Computed values

GGA-PBEsol predicts that lanthanum arsenate (I4_1/amd) (on the lattice of LaVO4) (remark: doubtful) has a hole effective mass (harmonic mean over directions) of 1.744 mₑ.
r2SCAN+rVV10 predicts that SrMnWO6 (P312) has a hole effective mass (harmonic mean over directions) of 1.828 mₑ and a largest atomic spin magnetic moment of 2.637 Bohr magnetons.
r²SCAN gives FNbO3Tl2 (I4mm) (-1.5% uniaxial strain along [100], other dimensions held) (remark: doubtful) a hole effective mass (harmonic mean over directions) of 1.667 mₑ.
r²SCAN predicts that BaAg2GeSSe3 (P1) has a hole effective mass (harmonic mean over directions) of 0.401 mₑ.
GGA-PBEsol predicts that MoO8V2 (C2) has a hole effective mass (harmonic mean over directions) of 1.558 mₑ.
MVS gives ordered Cs0.5K0.5PbAs (P3m1) a hole effective mass (harmonic mean over directions) of 0.494 mₑ.
rVV10 predicts that CBr2Se4 (Pna21) (-1.5% uniaxial strain along [010]) (remark: doubtful: it relaxed to a cell whose proportions differ from the given one's by over 8%) has a hole effective mass (harmonic mean over directions) of 4.128 mₑ, a strain energy Es of 0.302 meV atom⁻¹ and a uniaxial stress (+ tensile, − compressive) of -0.243 GPa.
mBJ gives ordered Ba0.5Ca0.5ZrO3 (Amm2) (remark: doubtful) a hole effective mass (harmonic mean over directions) of 2.117 mₑ.